With r2SCAN, we obtain for AgPt<sub>3</sub>Ti<sub>2</sub> in Pmma an atomic volume of 15.8 Å³ per atom. Calculations on BeCu<sub>2</sub>HgO<sub>5</sub> in P1 with r2SCAN+rVV10 yield a net magnetization of 0.00 μB per atom. Calculations on Os2HfSn in Fm-3m with r2SCAN+rVV10 yield a bulk modulus K of 249 GPa. Calculations on Cu<sub>2</sub>Mg<sub>2</sub>O<sub>3</sub> in P-4m2 with r2SCAN yield a ΔE<sub>f</sub> of -1.88 eV per atom. Calculations on CaNa<sub>3</sub>Te<sub>7</sub>Y<sub>3</sub> in R3m with r2SCAN+rVV10 yield a modulus of rigidity (G) of 21 GPa and a modulus of elasticity of 52 GPa. With HSE06, we obtain for MgPbTb in I4/mmm (remark: 4f levels left out) a calculated band gap of 0.00 eV. With r2SCAN, we obtain for B<sub>3</sub>CsF<sub>12</sub>Mg in R-3c a net magnetization of 0.00 μB per atom. Calculations on the (11-20) surface of AlP3O6F6 in R-3c with r2SCAN+rVV10 yield an IP of 8.50 eV. Calculations on copper magnesium tin sulfide in Pmn2<sub>1</sub> with AMSET (on r2SCAN's bands) yield an electron mobility in the cell of 479.9 cm²/(V s) and a hole mobility (μ<sub>h</sub>) of the cell's absorber of 34.4 cm²/(V s). With r2SCAN, we obtain for a (100)-oriented surface of sodium hexafluoroniobate(V) in Fm-3m an IP of 10.33 eV. Calculations on AlRuO4 in P21/c with r2SCAN yield a calculated band gap of 0.53 eV. With HSE06, we obtain for K5Ag8TbF32 in P422 (remark: 4f levels left out) a calculated band gap of 3.84 eV.